DFT results

Within rev-vdW-DF2, Al(N(CH3)2)2Cl(ad) → Al(N(CH3)2)Cl(ad) + N(CH3)2(ad) on NiAl(110) (Al/Ni-terminated) (remark: this method missed its lab check; close to its periodic image, so may depend on the cell's size) is found to have an activation barrier relative to the adsorbed reactant of 0.79 eV and an energy of the activated complex relative to the reactant in the gas phase of -1.87 eV.

MoO2Cl2* → MoO2Cl* + Cl* on Mo(110) already carrying 23.2 × 10¹⁴ B adatoms/cm² (1.12 nm² cell) was studied in r2SCAN+rVV10//rev-vdW-DF2 (remark: the same calculation in rev-vdW-DF2 missed its lab check on clean surfaces' barriers), where its activation barrier relative to the adsorbed reactant equals 0.58 eV, its energy of the activated complex relative to the reactant in the gas phase equals -1.34 eV and its E_TS(covered) − E_TS(clean), both relative to the gas phase equals 3.71 eV.

cleavage of SiHCH3* into CH3* and SiH* on δ-Ni2Si(100) terminated by Ni (axis convention b < a < c) was studied in r2SCAN+rVV10//rev-vdW-DF2 (remark: the same calculation in rev-vdW-DF2 missed its lab check), where its activation barrier relative to the adsorbed reactant equals 1.03 eV.

conversion of the ring species cyclo[C(CHCH)CHCHCHCH]* to cyclo[C(CHC)CHCHCHCH]* with release of H* onto Ru(10-11) was studied in RPBE//rev-vdW-DF2, where its activation barrier relative to the adsorbed reactant equals 0.44 eV.

the reaction Sc(acac)* → Sc(CH3C(O)CHC(CH2)O)* + H* on Sc/Si-terminated ScSi(010) (axes c < a < b) (acac: acetylacetonate) was studied in optB88-vdW//rev-vdW-DF2 (remark: the same calculation in rev-vdW-DF2 missed its lab check; the program warned about an electronic state; the barrier may be too low, as DFT didn't follow the whole path), where its activation barrier relative to the adsorbed reactant equals 0.81 eV.

Within r2SCAN+rVV10//rev-vdW-DF2, SiClI2(ads) → SiClI(ads) + I(ads) on tetragonal MoSi2(110) (Mo/Si termination) (remark: the same calculation in rev-vdW-DF2 missed its lab check; further bonds break past the saddle; the top lies below the separated reactants or products) is found to have an activation barrier relative to the adsorbed reactant of 0.15 eV.

the dissociation of adsorbed AlBrCl into adsorbed AlBr and Cl on the Al/Sc-terminated Al3Sc(111) surface was studied in optB88-vdW//rev-vdW-DF2 (remark: the same calculation in rev-vdW-DF2 missed its lab check), where its activation barrier relative to the adsorbed reactant equals 0.20 eV.

the surface reaction SiClN(CH3)2_ads → N(CH3)2_ads + SiCl_ads on Mo3Si(110), Si termination was studied in r2SCAN+rVV10//rev-vdW-DF2 (remark: the same calculation in rev-vdW-DF2 missed its lab check), where its activation barrier relative to the adsorbed reactant equals 0.69 eV.

Within r2SCAN+rVV10//rev-vdW-DF2, the elementary step (CH3)3CNH* + * → (CH3)3CN* + H* on tetragonal WSi2(112) with Si termination (remark: the same calculation in rev-vdW-DF2 missed its lab check) is found to have an activation barrier relative to the adsorbed reactant of 1.50 eV.

Within rev-vdW-DF2, the splitting of adsorbed Ta(CH3)3Cl2 into adsorbed Ta(CH3)3Cl and one chlorine adatom on the nitrogen-terminated (10-11) plane of epsilon-phase TaN (remark: this method missed its lab check; it probably has a faster way to split) is found to have an activation barrier relative to the adsorbed reactant of 0.24 eV and an energy of the activated complex relative to the reactant in the gas phase of -3.22 eV.

the reaction HCOO* → CO2* + H* on Ni(111) was studied in optB88-vdW//rev-vdW-DF2 (remark: the same calculation in rev-vdW-DF2 missed its lab check), where its activation barrier relative to the adsorbed reactant equals 1.11 eV.

Within rev-vdW-DF2, CH2CCH2* ⟶ CH2CCH* + H* at the Si-terminated (011) facet of RhSi (MnP structure type, lattice constants b < a < c) (remark: this method missed its lab check) is found to have an activation barrier relative to the adsorbed reactant of 1.07 eV and an energy of the activated complex relative to the reactant in the gas phase of -0.78 eV.

the elementary step C2H4* + * → CH2CH* + H* on CoSi2(111) with Si termination was studied in optB88-vdW//rev-vdW-DF2 (remark: the same calculation in rev-vdW-DF2 missed its lab check), where its activation barrier relative to the adsorbed reactant equals 0.92 eV and its energy of the activated complex relative to the reactant in the gas phase equals 0.30 eV.

Ir(CH2CHCCH2)(ads) → Ir(ads) + CH2CHCCH2(ads) on Ir(211) was studied in RPBE//rev-vdW-DF2 (remark: the saddle is mainly another motion than the bond's breaking), where its activation barrier relative to the adsorbed reactant equals 1.07 eV.

the elementary step Al(N(CH3)2)3F* → Al(N(CH3)2)2F* + N(CH3)2* over the Al–Rh-terminated (110) surface of RhAl was studied in optB88-vdW//rev-vdW-DF2 (remark: the same calculation in rev-vdW-DF2 missed its lab check; DFT didn't follow the whole path), where its activation barrier relative to the adsorbed reactant equals 0.44 eV.

the surface reaction SiHOCH(CH3)2(ads) → SiOCH(CH3)2(ads) + H(ads) on C49-TiSi2(021) with Si termination (lattice parameters a < c < b) was studied in rev-vdW-DF2 (remark: this method missed its lab check; the surface itself rearranges), where its activation barrier relative to the adsorbed reactant equals 0.17 eV.